Simulation summary

Crystal; Functional; Remark; Activation barrier from the adsorbed reactant [eV]
CH₂C(C)CHC* → CH₂CCHC* + C* on Ru(0001); r²SCAN+rVV10//rev-vdW-DF2; the same calculation in rev-vdW-DF2 missed its lab check; 1.55
*MoHOF₃ → *MoOF₃ + *H over Mo(110); r²SCAN+rVV10//rev-vdW-DF2; the same calculation in rev-vdW-DF2 missed its lab check; 0.23